| formula | space group | functional | net magnetic moment [μB/atom] |
|---|---|---|---|
| InBi | P4/nmm | LDA | 0.0 |